Crystal; System; Functional; Remark; Si 2p binding energy shift with respect to the same atom without the defect [eV]
SiO2 on Si0.75Ge0.25(001) biaxially strained to the Si lattice constant; "Si atom (bonded to 1 O at 1.66 Å, 2 Si at 2.36 to 2.60 Å and 1 Ge at 2.40 Å; 1.4 Å from the defect's centre; 0.8 Å into the Si0.75Ge0.25 from the interface) at an O vacancy (charge 0; 0.3 Å into the Si0.75Ge0.25 from the interface) in a stack"; r²SCAN ΔSCF on HSE06 geometries; "atoms' shifts narrowly missed their lab check; one small model of the interface; the alloy is an ordered stand-in; the frozen core made Si's shifts 12% too large in test molecules"; -0.65